Simulation summary

compound & symmetry & method & hole-band spin splitting [meV] & SOC-induced conduction-band spin splitting [meV] \\
\hline
Li4PdZrO6 & C2 & r²SCAN + SOC & 17 & 3 \\